First-principles data

formula, symmetry, theory, result
face-centered cubic protactinium metal, -, DFT-r2SCAN, 6d-projected local density of states at the Fermi level per eV per protactinium atom 0.30; 5f-projected local density of states at the Fermi level per eV per protactinium atom 1.11
Mg2Au5, C2/c, DFT-r2SCAN, 5d-projected local density of states at the Fermi level per eV per gold atom 0.058
ordered HgSn₀.₅Si₀.₅As₂, No. 82, r2SCAN+rVV10, 5d-projected local density of states at the Fermi level per eV per mercury atom 0.00; 5s-projected local density of states at the Fermi level per eV per tin atom 0.00; 5p-projected local density of states at the Fermi level per eV per tin atom 0.00; 3p-projected local density of states at the Fermi level per eV per silicon atom 0.00; 4s-projected local density of states at the Fermi level per eV per arsenic atom 0.00; 4p-projected local density of states at the Fermi level per eV per arsenic atom 0.003
Ni₃IrB₂, No. 12, DFT-r2SCAN, 3d-projected local density of states at the Fermi level per eV per nickel atom 0.49; 5d-projected local density of states at the Fermi level per eV per iridium atom 0.46; 2p-projected local density of states at the Fermi level per eV per boron atom 0.096
La₈PdPt₅, No. 82, DFT-r2SCAN, 5d-projected local density of states at the Fermi level per eV per lanthanum atom 1.27; 4f-projected local density of states at the Fermi level per eV per lanthanum atom 0.17; 4d-projected local density of states at the Fermi level per eV per palladium atom 0.16; 5d-projected local density of states at the Fermi level per eV per platinum atom 0.16
LaCoIr₂Ga₄, No. 166, DFT-r2SCAN, 5d-projected local density of states at the Fermi level per eV per lanthanum atom 0.75; 4f-projected local density of states at the Fermi level per eV per lanthanum atom 0.099; 3d-projected local density of states at the Fermi level per eV per cobalt atom 0.72; 5d-projected local density of states at the Fermi level per eV per iridium atom 0.45; 4s-projected local density of states at the Fermi level per eV per gallium atom 0.019; 4p-projected local density of states at the Fermi level per eV per gallium atom 0.24
Ba₂CuZn₃Sn₄, No. 115, DFT-r2SCAN, 5d-projected local density of states at the Fermi level per eV per barium atom 0.25; 3d-projected local density of states at the Fermi level per eV per copper atom 0.14; 3d-projected local density of states at the Fermi level per eV per zinc atom 0.008; 5s-projected local density of states at the Fermi level per eV per tin atom 0.027; 5p-projected local density of states at the Fermi level per eV per tin atom 0.39
LaNiRhAl₂, No. 129, DFT-r2SCAN, 5d-projected local density of states at the Fermi level per eV per lanthanum atom 0.81; 4f-projected local density of states at the Fermi level per eV per lanthanum atom 0.068; 3d-projected local density of states at the Fermi level per eV per nickel atom 0.46; 4d-projected local density of states at the Fermi level per eV per rhodium atom 0.22; 3p-projected local density of states at the Fermi level per eV per aluminum atom 0.45
Li₂Si, No. 166, DFT-r2SCAN, 3p-projected local density of states at the Fermi level per eV per silicon atom 0.42
YScHf, No. 63, DFT-r2SCAN, 4d-projected local density of states at the Fermi level per eV per yttrium atom 1.46; 3d-projected local density of states at the Fermi level per eV per scandium atom 0.98; 5d-projected local density of states at the Fermi level per eV per hafnium atom 0.83
YNi9Zn2, R-3m, DFT-r2SCAN, 4d-projected local density of states at the Fermi level per eV per yttrium atom 0.28; 3d-projected local density of states at the Fermi level per eV per nickel atom 0.77; 3d-projected local density of states at the Fermi level per eV per zinc atom 0.007
CsCl-type LaZn, No. 221, DFT-r2SCAN, 5d-projected local density of states at the Fermi level per eV per lanthanum atom 1.49; 4f-projected local density of states at the Fermi level per eV per lanthanum atom 0.14; 3d-projected local density of states at the Fermi level per eV per zinc atom 0.019